Simulation summary

[PBEsol ΔSCF on r2SCAN+rVV10 geometries] CoSi2(111) without adsorbates, its outer trilayer consisting of one Co plane between two Si planes, I atom (in I2Si; bonded to Si) of reacted SiI4 (split into I2Si (on Co and Si) and 2 × I (on Co and Si)), areal coverage of 0.91 per square nanometer (remark: not checked against measurements; other products may be lower): ΔBE(I 3d5/2) vs. I bonded to Si in SiI4(g) (adsorbate-free surface work function Φ added) = -1.54 eV